First-principles data

A nanosheet of Ga3In5Te4Se4 in Cm, no. 8 (2 layers thick) was studied in r2SCAN+D3(BJ) (remark: doubtful), where its CBM depth below vacuum equals 4.2 eV.
Within r2SCAN+rVV10, a (1 0 0)-oriented CrCuSr2O3S surface in P4/nmm, no. 129 (5.8-Å-thick slab) is found to have a CBM depth below vacuum of 2.3 eV.
a (11-20)-oriented Al4InP3Sb2 surface in R3m, no. 160 (8.2-Å-thick slab) was studied in SOGGA, where its CBM depth below vacuum equals 4.2 eV.
The (110) surface of CsBr2 in I4/mmm (13.8 Å film) was studied in DFT-LDA, where its CBM depth below vacuum equals 3.6 eV.
Within GGA-PBEsol, a (1 0 0)-oriented ZnCd4STe4 surface in Imm2, no. 44 (6.7-Å-thick slab) (remark: doubtful: the cells may differ in a second way, such as a distortion that only some of them made, so their differences needn't come from the stated change) is found to have a CBM depth below vacuum of 3.9 eV.
a (0 1 0)-oriented ordered PbS0.75Se0.25 surface in P2_1/m, no. 11 (8.4-Å-thick slab) was studied in HSE, where its CBM depth below vacuum equals 3.0 eV.
The (101) surface of NaBeP in P4/nmm (13.0 Å film) was studied in PBEsol+D3(BJ), where its CBM depth below vacuum equals 3.8 eV.
Within HSE, the (1 0 0) surface plane of barium germanate (BaGeO3) in P2_12_12_1, no. 19 (6.8-Å-thick slab) is found to have a CBM depth below vacuum of 1.3 eV.
Within GGA-PBEsol, a (010) film of HgGa2Se2 (about 9 Å thick ({11-20} on the underlying hexagonal axes), with S for the outermost Se) is found to have a CBM depth below vacuum of 4.2 eV.
Within r2SCAN+D3(BJ), a nanosheet of CdAt2 in R-3m, no. 166 (4 layers thick) is found to have a CBM depth below vacuum of 4.0 eV.
Within GGA-PBEsol, the (100) surface of Mg2CdS2Se in Cmc21 (12.3 Å film) is found to have a CBM depth below vacuum of 3.7 eV.
A nanosheet of InSb2S4F was studied in EV93, where its CBM depth below vacuum equals 3.6 eV.
Within HSE, the (010) surface of CaAl2O4 in P21/m (3.8 Å film) is found to have a CBM depth below vacuum of 1.3 eV.
Within HISS+SOC, a (1 1 0)-oriented SnInI3 surface in C2/m, no. 12 (8.6-Å-thick slab) is found to have a CBM depth below vacuum of 3.3 eV.
Within HSE06+D3, a nanosheet of ordered MoSe1.5Te0.5 in C2/m, no. 12 (1 ML) (remark: doubtful) is found to have a CBM depth below vacuum of 3.9 eV.
a (1 0 0)-oriented In2CuAsSe2 surface in I-4m2, no. 119 (4.2-Å-thick slab) was studied in DFT-LDA, where its CBM depth below vacuum equals 4.6 eV.